First-principles data

## titanium (Ti) (space group P63/mmc), interstitial B atom at a prismatic edge dislocation with b = 1/3⟨11-20⟩, 1/3⟨11-20⟩(1-100) slip system, line direction ξ = [0001], 1 defect per 9.2 Å of line length
PBEsol results
shortest interatomic distance to B at the core: 2.15 Å
Löwdin charge on B at the dislocation core: -1.08 e
separation between the most favourable binding site and the centre of the dislocation core: 6.9 Å
excess Voronoi cell volume at its preferred segregation site in the solute-free core: 4.0 %